Simulation summary

At the GGA-PBE level, Sn3STe2 (P3m1, trigonal) (P3m1 ordered phase, 17% dissimilar pairs) shows a density of states within about 0.4 eV of the Fermi level of 0.083 states/eV per atom and an energy relative to the P-3m1 order with 33% unlike pairs of 0.461 meV/atom.